Computed values

SrCaFe2O6 in P4/mmm; GGA-PBE (remark: doubtful); D(E) averaged from about 0.2 eV below to about 0.2 eV above EF: 0.218 states/eV per atom; spin polarization near the Fermi level: -30.66 %
α-aluminum; r²SCAN; D(E) averaged from about 0.2 eV below to about 0.2 eV above EF: 0.366 states/eV per atom; average Fermi velocity: 14.91 10⁵ m/s; VRH shear modulus G: 40.92 GPa; VRH-averaged elastic modulus E: 107.1 GPa; c11: 140.9 GPa; c12: 69.41 GPa [expt.: shear modulus 25.5 GPa (fcc), Young's modulus 70 GPa (bulk), C11 108 GPa (fcc), C12 62 GPa (fcc, single crystal, 298 K)]
Ni2PtPd in C2/m; WC; D(E) averaged from about 0.2 eV below to about 0.2 eV above EF: 1.480 states/eV per atom; average Fermi velocity: 2.578 10⁵ m/s; spin polarization near the Fermi level: -70.41 %; maximum local spin moment: 0.785 μ_B
FeIr3Ni3Ge in P4mm; GGA-PBE (remark: not the ground state); D(E) averaged from about 0.2 eV below to about 0.2 eV above EF: 0.996 states/eV per atom; spin polarization near the Fermi level: 3.88 %; maximum local spin moment: 2.720 μ_B